Calculated properties

second saddle point along the reaction path for Ga–O bond rupture by NH3 in water-solvated Ga(OH)2(H2O)-OGa(OH)2(H2O) (cluster model for Ga2O3), 3 further explicit waters, etchant at 1 mol/L, a path on which the metal first binds the new group; at this point: Ga-O breaks by ωB97M-V/SMD//B3LYP-D4 => Ga–O(leaving group) Wiberg bond index 0.12
third transition state in the aqueous cleavage of the Ga-O bond of Ga(OH)2(H2O)-OSi(OH)3 (a cluster model of a silicate of Ga) by H2O2 (keeping its O-O bond), 3 further explicit waters, etchant at 1 mol/L, a path on which the metal first binds the new group; at this point: 2 H transfers by ωB97M-V/SMD//B3LYP-D4 => Ga–O(leaving group) Wiberg bond index 0.47, IAO partial charge of the central Ga 1.37 e, q_IAO(leaving O) -0.91 e
second transition state in the aqueous cleavage of the Ga-O bond of Ga(OH)2(H2O)-OIn(OH)2(H2O) (a cluster model of an oxide of In, Ga, Zn or Sn, such as IGZO or ITO) by H3PO4, 3 further explicit waters, etchant at 1 mol/L, a path on which the metal first binds the new group; at this point: Ga-O breaks by ωB97M-V/SMD//B3LYP-D4 => Ga–O(leaving group) Wiberg bond index 0.09
first transition state in the aqueous cleavage of the Ga-O bond of Ga(OH)2(H2O)-OIn(OH)2(H2O) (a cluster model of an oxide of In, Ga, Zn or Sn, such as IGZO or ITO) by oxalic acid, 3 further explicit waters, etchant at 1 mol/L, a path on which the metal first binds the new group; at this point: Ga-O forms by ωB97M-V/SMD//B3LYP-D4 => WBI of the forming Ga–O bond 0.19
transition state in the aqueous cleavage of the Ga-O bond of Ga(OH)2(H2O)-OSn(OH)3 (a cluster model of an oxide of In, Ga, Zn or Sn, such as IGZO or ITO) by water, 3 further explicit waters, in pure water, hydrolysis; at this point: Ga-O breaks by ωB97M-V/SMD//B3LYP-D4 => Ga–O(leaving group) Wiberg bond index 0.09
Ga(OH)F(H2O)–OGa(OH)2(H2O) in aqueous solution, pre-attack state, target bond denoted by the dash by ωB97M-V/SMD//B3LYP-D4 => Ga–O(leaving group) Wiberg bond index 0.47, IAO partial charge of the central Ga 1.46 e, q_IAO(leaving O) -0.82 e, highest occupied orbital eigenvalue εH -11.099 eV, E_LUMO (possibly a diffuse state) 0.247 eV
intermediate in the aqueous cleavage of the Ga-O bond of Ga(OH)2(H2O)-OIn(OH)2(H2O) (a cluster model of an oxide of In, Ga, Zn or Sn, such as IGZO or ITO) by F⁻, 3 further explicit waters, etchant at 1 mol/L, a path on which the metal first binds the new group; at this point: with the bond whole and a new group other than water on the metal by ωB97M-V/SMD//B3LYP-D4 => Ga–O(leaving group) Wiberg bond index 0.40